Simulation summary

DFT (PBEsol) gives GB self-diffusion in hcp Ru (along the (11-22)[1-100] symmetric tilt GB) (remark: the same calculation in r2SCAN missed its lab check) a [1-100] diffusion activation energy, migration plus any defect formation of 4.46 eV, a [11-2-3] diffusion activation energy, migration plus any defect formation of 3.64 eV and an activation energy in the easiest direction minus the bulk value of -1.93 eV.

r2SCAN meta-GGA gives W self-diffusion along the Σ9 (114)[1-10] symmetric tilt grain boundary in bcc W (remark: this method missed its lab check) a [1-10] diffusion activation energy, migration plus any defect formation of 2.60 eV, a [22-1] diffusion activation energy, migration plus any defect formation of 3.31 eV and an activation energy in the easiest direction minus the bulk value of -2.89 eV.

r2SCAN+rVV10 gives self-diffusion in the rhodium crystal lattice (remark: the same calculation in r2SCAN missed its lab check) a Qd, including any defect formation of 3.94 eV.

RPBE gives S grain-boundary diffusion in fcc Cu along the Σ5 (310)[001] symmetric tilt boundary (remark: the same calculation in r2SCAN missed its lab check) a [001] diffusion activation energy, migration plus any defect formation of 0.58 eV, a [1-30] diffusion activation energy, migration plus any defect formation of 0.95 eV, an activation energy in the easiest direction minus the bulk value of -0.70 eV and a segregation-corrected activation energy difference, Qgb + E_seg − Q_bulk (easiest direction) of -1.55 eV.

RPBE gives Cu diffusion along the Σ3(112)[1-10] symmetric tilt GB in fcc Al (remark: the same calculation in r2SCAN missed its lab check) a [1-10] diffusion activation energy, migration plus any defect formation of 0.66 eV and a [11-1] diffusion activation energy, migration plus any defect formation of 1.21 eV.

DFT (PBEsol) predicts that Ir self-diffusion along the coherent interface of Ir(111) with Ru(0001) (1:1 lattice match, 0° rotation, strains of 0.5% and 0.5% in Ru) (remark: the same calculation in r2SCAN missed its lab check; an idealized interface) has a [-101] diffusion activation energy, migration plus any defect formation of 4.66 eV and a [1-21] diffusion activation energy, migration plus any defect formation of 4.66 eV.

DFT (PBEsol) gives Ir self-diffusion along the coincidence interface of Ir(111) with N-terminated WC-type TaN(0001) (16:13 supercell match, relative rotation 13.9°, with the strain (2.7% and 2.7%) applied to TaN) (remark: the same calculation in r2SCAN missed its lab check; an idealized interface) a [-101] diffusion activation energy, migration plus any defect formation of 2.31 eV, a [1-21] diffusion activation energy, migration plus any defect formation of 2.31 eV and an activation energy in the easiest direction minus the bulk value of -2.40 eV.

DFT (PBEsol) gives Au self-diffusion along the Σ11 (113)[1-10] symmetric tilt grain boundary in fcc Au (remark: the same calculation in r2SCAN missed its lab check) a [1-10] diffusion activation energy, migration plus any defect formation of 0.80 eV and a [33-2] diffusion activation energy, migration plus any defect formation of 1.18 eV.

DFT (PBEsol) gives F diffusion along the Σ5(310)[001] symmetric tilt GB in bcc Mo (remark: the same calculation in r2SCAN missed its lab check) a [001] diffusion activation energy, migration plus any defect formation of 0.76 eV, a [1-30] diffusion activation energy, migration plus any defect formation of 0.76 eV, an activation energy in the easiest direction minus the bulk value of 0.10 eV and a segregation-corrected activation energy difference, Qgb + E_seg − Q_bulk (easiest direction) of -2.20 eV.

DFT (PBEsol) gives Co diffusion along the Σ5(210)[001] symmetric tilt GB in bcc Nb (remark: the same calculation in r2SCAN missed its lab check; may depend on the cell's width) a [1-20] diffusion activation energy, migration plus any defect formation of 2.53 eV, an activation energy in the easiest direction minus the bulk value of -1.00 eV and a segregation-corrected activation energy difference, Qgb + E_seg − Q_bulk (easiest direction) of -1.72 eV.

DFT (PBEsol) gives Ag self-diffusion along the Σ17 (410)[001] symmetric tilt grain boundary in fcc Ag (remark: the same calculation in r2SCAN missed its lab check) a [001] diffusion activation energy, migration plus any defect formation of 0.26 eV and a [1-40] diffusion activation energy, migration plus any defect formation of 0.90 eV.

DFT (PBEsol) gives Ti self-diffusion in bulk hcp Ti (remark: the same calculation in r2SCAN missed its lab check) a Qd, including any defect formation of 2.65 eV.

r2SCAN meta-GGA gives S diffusion along the coincidence interface of Cu(111) with β-Si3N4(0001) (9:1 supercell match, relative rotation 0°, with the strain (-0.3% and -0.3%) applied to Si3N4) (remark: this method missed its lab check; an idealized interface; may depend on the cell's width) a [-101] diffusion activation energy, migration plus any defect formation of 1.50 eV, a [1-21] diffusion activation energy, migration plus any defect formation of 1.50 eV, an activation energy in the easiest direction minus the bulk value of 0.03 eV and a segregation-corrected activation energy difference, Qgb + E_seg − Q_bulk (easiest direction) of -0.92 eV.